[DFT-LDA] LiGaSSe, freestanding sheet: calculated band gap = 0.00 eV
[DFT-LDA] TiRuIrAl in P4mm, at 6 GPa: calculated band gap = 0.00 eV
[GGA-PBE] Cs2MnFeS4 in Imm2, -3% biaxial strain in the (001) plane (remark: not the ground state): calculated band gap = 0.00 eV
[PBE0@PBE] GaAsP2Se6 in P2_1, monoclinic, +2% biaxial strain in the (100) plane, other dimensions held: calculated band gap = 1.78 eV
[revPBE] Pb3ZrTi2O9 in Pmm2, orthorhombic: calculated band gap = 2.07 eV
[GGA-PBE] PdNiSi2 in Pmn2_1, orthorhombic, +5.4% shear strain between [001] and [100]: calculated band gap = 0.00 eV
[rVV10] Pt2Si3C3Sn2 in P3m1, trigonal, +2.4% biaxial strain in the (11-20) plane, other dimensions held: calculated band gap = 0.00 eV
[GW (G0W0 from PBEsol)] ordered Hf0.5Zr0.5O2 in P-4m2, tetragonal, +3.38% shear strain between [110] and [001]: calculated band gap = 5.96 eV
[GGA-PBEsol] NaBaTiBiO6 in F-43m, cubic, -2% uniaxial strain along [001]: calculated band gap = 0.69 eV
[GGA-PBEsol] NbTe4 in P4/mcc, tetragonal: calculated band gap = 0.00 eV [measured: band gap = 0 eV (metallic, no gap)]
[LAK] zircon-type GdVO4, +1% biaxial strain in the (110) plane: calculated band gap = 3.27 eV
[DFT-LDA] Ca2AlTaO6 in I4/m, tetragonal: calculated band gap = 4.01 eV
[HSE06@PBE] Ag3ClBr2 in P-6m2, hexagonal: calculated band gap = 2.03 eV
[revTPSS] BeLu2P2S in P-6m2, hexagonal: calculated band gap = 0.91 eV
[TPSS] ScInAl2O6 in P-3m1, trigonal, at 3 GPa: calculated band gap = 3.15 eV
[GW (G0W0 from PBE)] ZrO2 in P42/nmc, +2% uniaxial strain along [001], other dimensions held: calculated band gap = 5.62 eV [measured: unstrained ZrO2 (tetragonal, P42/nmc): band gap = 5.8 eV]